Within r2SCAN+rVV10, MgO(111) (hydroxylated, initial bridging OH: 13.1 nm⁻², OH replaced by F: 6.6 nm⁻²) (lateral cell area of 0.92 nm²) is found to have a valence band maximum of the slab's upper half relative to vacuum of -5.70 eV and a lowest unoccupied state in the upper half of the slab, referenced to the vacuum level of -0.56 eV.

Within r2SCAN+rVV10, hydroxylated monoclinic ZrO₂ (001) surface with 7.5 bridging OH/nm², after uptake of 7.5 HF/nm² (lateral cell area of 1.07 nm²) (remark: a rebuilt layer, which a real surface needn't reach) is found to have a valence band maximum of the slab's upper half relative to vacuum of -7.00 eV and a lowest unoccupied state in the upper half of the slab, referenced to the vacuum level of -2.60 eV.

the previously adsorbate-free (111) face of Cu₂O loaded with 9.7 HBr per square nanometer (lateral cell area of 1.24 nm²) was studied in HSE06//r2SCAN+rVV10 (remark: a rebuilt layer, which a real surface needn't reach), where its valence band maximum of the slab's upper half relative to vacuum equals -6.21 eV and its lowest unoccupied state in the upper half of the slab, referenced to the vacuum level equals -3.59 eV.

Within r2SCAN+rVV10, initially bare GaAs(110), after adsorbing 0.7 HCl per nm² (1.35 nm² cell) (remark: this method missed its lab check on level shifts) is found to have a valence band maximum of the slab's upper half relative to vacuum of -5.41 eV and a lowest unoccupied state in the upper half of the slab, referenced to the vacuum level of -4.26 eV.

initially bare tetragonal SrTiO3(001), SrO-ended, after adsorbing 9.9 HBr per nm² (1.21 nm² cell) was studied in r2SCAN+rVV10 (remark: a lower structure may exist; a rebuilt layer, which a real surface needn't reach), where its valence band maximum of the slab's upper half relative to vacuum equals -7.64 eV and its lowest unoccupied state in the upper half of the slab, referenced to the vacuum level equals -5.43 eV.

Within HSE06//r2SCAN+rVV10, 3.0 nm⁻² HCl adsorbed on β-Si₃N₄(101̄0) with 4.5 nm⁻² NH₂ and 4.5 nm⁻² NH (lateral cell area of 1.32 nm²) is found to have a valence band maximum of the slab's upper half relative to vacuum of -6.71 eV and a lowest unoccupied state in the upper half of the slab, referenced to the vacuum level of -1.02 eV.

Within r2SCAN+rVV10, 4H polytype SiC(112̄0), adsorbed F coverage 29.8 nm⁻² on the initially clean surface (lateral cell area of 1.07 nm²) (remark: a rebuilt layer, which a real surface needn't reach; this method missed its lab check on level shifts) is found to have a valence band maximum of the slab's upper half relative to vacuum of -6.35 eV and a lowest unoccupied state in the upper half of the slab, referenced to the vacuum level of -5.10 eV.